Calculated properties

Task: estimate the DD-RSH-CAM result for an antimony-on-lanthanum antisite in monoclinic lanthanum orthoantimonate [P2₁/c] (remark: further charges may be stable).
Answer: (2+/0) defect level above the top of the valence band 3.12 eV and (2+/0) defect level below the bottom of the conduction band 3.43 eV

Q: What does r²SCAN give for a (101) slab of tetragonal P1 Pt5 Sn1 [P4/mmm] (terminated by Pt over Pt and Pt and, on the other side, terminated by Pt over Pt and SnP)?
A: The avg. surface energy γ_s is 1.25 J m⁻² and the isotropic part of the mean tensile surface stress is 1.5 N/m.